DFT results

Formula  Symmetry  Theory  Result
orthorhombic In3Se2  Fdd2, no. 43  r2SCAN+rVV10  bare Drude plasma energy 2.41 eV; minimum unscreened plasma energy over polarizations 1.97 eV; lowest plasmon excitation energy 13.83 eV; solar absorptance at zero transmittance 48 %; luminous transmittance of a 10 nm thick film 22 %; hyperbolic spectral bandwidth Δ(ħω) 0.00 eV
monoclinic C4H12O3P2  C2/c, no. 15  r2SCAN + spin-orbit coupling  spin splitting ΔEVB 0.00 meV; linear-in-k valence-band spin-splitting parameter 0.00 eV Å; spin splitting ΔCB 0.00 meV; coefficient α of the linear-in-k spin splitting in the conduction band 0.00 eV Å